DFT results

hydroxylated (111) surface of bixbyite-type In2O3 with a bridging OH coverage of 3.4 nm⁻², C atom (in C2H6InO3; bonded to 2 H, O and In) of the adsorbed product of the step O-InMe2* + O3 → O-InMe(CH2-OOOH)* (earlier: InMe3 binds at O-H and loses Me as CH4), at a coverage of 0.56/nm²
functional: PBEsol ΔSCF on r2SCAN+rVV10 geometries
remark: its lab check passed, but had no case like this; the product may have lower forms
C 1s core ionization energy (relative to the vacuum level of the surface with no adsorbate, calibrated using one experimental peak): 289.89 eV